Computed values

Q: What does AM05 give for a neutral Cu vacancy (site 1 of 2) in NaLiCu2O4 (P-1) (24-atom cell, from the pure elements) (remark: doubtful: it includes the strain energy of another functional's geometry)?
A: The formation energy is 4.74 eV.

Q: What does DFT (PBEsol) give for Zn substituting for Al (site 3 of 6) in Mn4Al11 (P-1) (1 in 22)?
A: The lattice constant a is 4.981 Å, the lattice constant b is 5.008 Å, the lattice constant c is 8.695 Å, the mean distance from the doped site to its 12 nearest neighbours is 2.700 Å and the change in volume per atom is 0.021 %.

Task: estimate the hybrid DFT (HSE06) result for Al$_{3}$BiAsSb(11-20) (No. 156) (4.3 Å thick).
Answer: calculated band gap 2.15 eV

Task: estimate the DFT (r2SCAN) result for a neutral interstitial H atom in HfSnGe$_{2}$O$_{8}$ (No. 5) (vs. pure elements, 24 atoms/cell).
Answer: formation energy 2.12 eV

Q: What does DFT (PBEsol) give for a (001) film of MnS (about 12 Å thick, with Cd for the outermost Mn)?
A: The density of states within about 0.2 eV of the Fermi level is 0.439 states/eV per atom, the spin polarisation near the Fermi level is 9.19 % and the largest spin moment on one atom is 3.894 μB.

Task: estimate the MACE-MPA-0+D3(BJ) (machine-learned potential) result for a sheet of Sb$_{2}$Se$_{2}$Te (No. 166) (3-layer-thick film).
Answer: cleavage energy 0.44 J/m²

Task: estimate the SevenNet-0 (machine-learned potential) result for L10 MnGa (No. 123).
Answer: volume 13.5 Å³ per atom

Task: estimate the PET-OMAD-S (machine-learned potential) result for GaAlSe$_{3}$ (No. 161).
Answer: formation energy -0.60 eV per atom

Q: What does DFT (PBEsol) give for Ag substituting for Zn in MgZnO2 (Pmc21) (1 in 8)?
A: The lattice constant a is 3.279 Å, the lattice constant b is 5.666 Å, the lattice constant c is 5.184 Å, the mean distance from the doped site to its 4 nearest neighbours is 2.194 Å and the change in volume per atom is 1.786 %.

Q: What does DFT (r2SCAN) give for InGa$_{4}$P$_{3}$As$_{2}$(010) (No. 8) (4.0 Å thick)?
A: The electron affinity is 3.62 eV.

Q: What does PBE+D3(BJ)+SOC give for LiAuO(100) (No. 139) (4.6 Å thick)?
A: The work function is 5.20 eV.

Q: What does DFT (PBEsol) give for Hf2PtNiSn2 (R3m)?
A: The elastic constant C13 is 94.19 GPa, the elastic constant C33 is 253.2 GPa, the elastic constant C44 is 76.57 GPa, the Poisson's ratio (Hill average) is 0.280, the longitudinal speed of sound in a polycrystal is 4.550 km/s and the transverse speed of sound in a polycrystal is 2.515 km/s.

Task: estimate the DFT (r2SCAN) result for a (110) film of CuZnO$_{2}$ (~8 Å slab cut parallel to {110} of the tetragonal parent structure, with Mg occupying the outermost Cu sites).
Answer: largest spin moment on one atom 0.626 μB

Task: estimate the PBE+D3(BJ) result for Na$_{3}$LiS$_{4}$(11-20) (No. 187) (4.3 Å thick).
Answer: ionization energy 3.87 eV

Q: What does DFT (PBE) give for a neutral Ga vacancy in InGaAlN3 (P3m1) (under -1.5% of biaxial strain in the (0001) plane (on the ordered crystal's own axes), 24-atom cell, from the pure elements)?
A: The formation energy is 6.58 eV.

Q: What does DFT (PBE) give for Li2AuP (P63/mmc)?
A: The density of states within about 0.2 eV of the Fermi level is 0.076 states/eV per atom, the shear modulus (Hill average) is 28.40 GPa, the Young's modulus (Hill average) is 73.70 GPa, the elastic constant C11 is 135.2 GPa, the elastic constant C12 is 81.88 GPa and the elastic constant C13 is 15.02 GPa.

Q: What does optB88-vdW give for Hf$_{2}$ZrCN$_{2}$ (No. 156)?
A: The density of states within about 0.4 eV of the Fermi level is 0.279 states/eV per atom.

Task: estimate the TPSS result for a sheet of BiSbSe$_{2}$Te (No. 166) (3-layer-thick film).
Answer: electron affinity 4.76 eV

Task: estimate the DFT (PBE) result for Zn4Te3S (P-43m).
Answer: energy of mixing from ZnTe and ZnS in the F-43m structure 42.40 meV/atom

Q: What does PET-OMat-S (machine-learned potential) give for TaVO$_{5}$(010) (No. 11) (7.4 Å thick)?
A: The surface energy is 0.52 J/m².

Task: estimate the rev-vdW-DF2 result for Ge$_{4}$SSe$_{3}$ (No. 6).
Answer: bulk modulus 29 GPa

Q: What does DFT (PBEsol) give for V$_{2}$W$_{3}$(110) (No. 12) (8.2 Å thick)?
A: The mean distance to the nearest neighbour is 2.516 Å, the distance between the film's outermost nuclei is 6.988 Å and the shortest distance between two atoms is 2.418 Å.

Task: estimate the DFT (r2SCAN) result for HfZrN$_{2}$(010) (No. 12) (8.1 Å thick) (remark: doubtful: it includes the strain energy of another functional's geometry).
Answer: surface energy 2.90 J/m²

Task: estimate the HSE06@PBE result for a sheet of Bi$_{2}$Br$_{5}$Cl (remark: doubtful).
Answer: electron affinity 4.04 eV